| Crystal | Space group | System | Theory | Remark | Result |
|---|---|---|---|---|---|
| hydrogenated amorphous silicon (a-Si:H) containing 10% hydrogen (H₁₂Si₁₀₈ supercell) | - | reaction Si-H + HCl → Si-Cl + H2 of one molecule with one Si-H bond, at one 1.49 Å bond picked for a low transition state, with the attacked Si bonded to H at 1.49, Si at 2.40, Si at 2.44 and Si at 2.47 Å, and the leaving H to 1 Si, with the molecule beside it, before it reacts | r2SCAN+rVV10 | a learned potential made the glass | Bader charge of the attacked Si 0.60 e; Bader charge of the leaving H -0.63 e; Bader charge of the molecule's Cl -0.38 e; Bader charge of the transferred H 0.33 e |
| α-Al₂O₃ | - | Taᵢ, lowest-energy configuration for each charge state | DD-r2SCAN | not checked against measurements | lowest principal value of the elastic dipole (positive if it expands the crystal) (charge +3, Fermi level at the valence band top) 31.8 eV; middle principal value of the elastic dipole (positive if it expands the crystal) (charge +3, Fermi level at the valence band top) 31.8 eV; highest principal value of the elastic dipole (positive if it expands the crystal) (charge +3, Fermi level at the valence band top) 64.6 eV |
| the reaction CH3CH2CH2CH* → CH3CH2CH2C* + H* on Mo/Si-terminated tetragonal MoSi2(110) | - | - | rev-vdW-DF2 | - | C-H distance in the transition state (breaking bond) 1.58 Å; magnitude of the transition state's imaginary frequency (rigid slab) 814 cm-1; net Bader charge on the adsorbate in the transition state -1.54 e; zero-point correction to the forward barrier -0.11 eV |
| reaction Al(C2H5)2(Cp)* → Al(C2H5)(Cp)* + C2H5* on Al-terminated RuAl(100) | - | - | rev-vdW-DF2 | this method missed its lab check; an adsorbate's ring lies on the surface, and has nearly left its metal | activation barrier from the adsorbed reactant 0.79 eV |
| reaction Si2H6* → SiH3SiH2* + H* on Si-terminated MnP-type RhSi(011) (axes b < a < c) precovered with 4.4 CH2CHCH2 per nm² | - | in-plane cell area 1.58 nm² | harmonic transition-state theory on RPBE//rev-vdW-DF2 | the layer rearranges into a higher form than its reference, and a lower one may exist; the barrier may be too high, as the path starts above the reactants' lowest state; the saddle is mainly another motion than the bond's breaking | log10 of the backward rate constant in s⁻¹ (300 °C, per site at unit coverages) -7.4 |
| a-InGaZnO (In:Ga:Zn = 1:3:6) | - | O atom (bonded to 1 Ga and 3 Zn; 3.42 Å from the defect) at interstitial H (charge -1; as a hydroxyl; nearest metals Zn at 2.3 Å, Zn at 2.4 Å, Ga at 2.6 Å, Zn at 2.6 Å and In at 3.0 Å) | DFT (r2SCAN) | not checked against measurements; a learned potential made the glass; metals trap two of the electrons, and in HSE06 such forms are almost never as stable as charge +1; includes a lasting rearrangement of the glass; without the cell's charged background, about 0.2 eV higher per unit of positive charge; with the core hole its sign may differ | initial-state O 1s binding-energy shift (relative to its element's mean in the defect-free film) 0.64 eV; initial-state O 1s binding-energy shift (relative to the same atom without the defect) 0.25 eV |
| GaAs | F-43m | Sn on Ga's site at the Ga core of the 90° Shockley partial, Burgers vector 1/6⟨112⟩, line along ⟨110⟩, glide plane (111), core structure: glide set, with the double-period reconstruction, one defect per 16.0 Å of line | HSE06 on r2SCAN geometries | not checked against measurements | most stable charge state (at the core, Fermi level at mid-gap) 1 e; most stable charge state (in the bulk, Fermi level at mid-gap) 1 e |
| reactant adduct in the vapor-phase ligand-exchange step InH₂(CH₃) + BH₃ → InH₃ + BH₂CH₃ | - | calculated as a singlet | r2SCAN-D4//ωB97X-D3(BJ) | not checked against measurements | enthalpy at 298 K relative to the separated reactants -153.1 kJ/mol |
| (110)-oriented SrTiO₃/SrZrO₃ perovskite superlattice | - | 3/1 stacking of cation planes, stress-free, space group P21, pseudocubic axes a ≤ b, single domain, 0 K, fixed strain | r2SCAN+rVV10 with PBEsol's Born charges and ε∞ | this method missed its lab check; the cell is polar, so this may be a frozen ferroelectric's response; omits the quantum motion that keeps real SrTiO3 non-polar | permittivity between fields of ±1 MV/cm (normal to the layers) 85.7; polarization induced by 1 MV/cm (normal to the layers) 7.50 μC/cm²; energy density stored at 1 MV/cm (normal to the layers) 3.73 J/cm³ |
| substitutional Mn impurity at a lattice site 3.6 Å beneath the (100) surface of Cu | - | - | BEEF-vdW on rescaled rev-vdW-DF2 geometries | the same calculation in rev-vdW-DF2 missed its lab check on pure metals | substitution energy (Mn taken from a free Mn atom, Cu returned to solid Cu) -2.98 eV; segregation energy (from the like site 5.4 Å deep, negative if this site is favored) 0.02 eV |
| amorphous InGaZnO4 with 6.9 OH per nm² | - | surface O atom (bonded to H and In; accepting an H bond from F; 0.2 Å above the adsorbate-free surface's top heavy atom) beside intact adsorbed HF, coverage 0.86 per nm² | PBEsol ΔSCF on r2SCAN+rVV10 geometries | its lab check passed, but had no case like this; one small patch, and a learned potential made the glass; the surface is metastable, as it has a lower form; at best metastable, as a reacted form is lower; a bond of the surface opens | core-level O 1s binding energy (from the vacuum level of the adsorbate-free surface, calibrated to one measured line) 536.39 eV; core-level O 1s binding-energy shift (relative to the substrate's own line) 1.75 eV |
| chlorine-on-oxygen substitutional defect in amorphous indium-gallium-zinc oxide (In:Ga:Zn molar ratio of 3:2:1) | - | - | hybrid DFT (HSE06) | a learned potential made the glass; not checked against measurements; some of its traps are shallow in r2SCAN, and may ionise in a larger cell | standard deviation over sites of the transition level (+1/-1) 0.28 eV |